Within DD-r²SCANH, C₂H₇N₃O₂ [#2] is found to have a calculated Eg of 7.10 eV.